Computed values

| Crystal | Symmetry | System | Method | Electron effective mass [m_e] |
|---|---|---|---|---|
| ScInO3 | R3c | -0.75% biaxial strain in the (10-10) plane | PBE | 0.40 |
| KBiHf2S6 | P4/mmm | - | r²SCAN | 0.33 |
| CsCaHfNbO6 | F-43m | - | r²SCAN | 0.54 |
| HfZr2O6 | P-3m1 | at 2 GPa | PBE | 0.91 |
| SrSnZr2O6 | Pmm2 | - | PBEsol | 0.79 |
| ordered Sc0.5In0.5N | P4/mmm | - | LAK | 0.14 |
| SiGeO4 | I41md | - | r²SCAN | 0.36 |
| sodium yttrium sulfide (NaYS2) | R-3m | - | RPBE | 0.62 |